Simulation summary

DFT (PBEsol) gives a (10-10)-oriented Fe3Zr2Si surface in P63/mmc (8.5 Å film) a magnetic moment of 0.71 μB per atom. HSE06 hybrid DFT predicts that a Ga-on-Si substitution (Ga_Si) (site 1 of 2) in Rh4YLaSi4 in Cmmm (1 in 12) has a D(E) averaged from about 0.4 eV below to about 0.4 eV above E_F of 0.326 states/eV per atom. HSE06 hybrid DFT gives an In-on-Sn substitution (In_Sn) in SnZn2GeAs4 in I-4 (1 in 5) (remark: doubtful) an energy of substitution of 0.45 eV. vdW-DF3-opt2 predicts that a (10-10)-oriented SnCuCa surface in P-62m (19.1 Å film) (remark: doubtful: it includes the strain energy of another functional's geometry) has a surface energy σ of 1.02 J m⁻².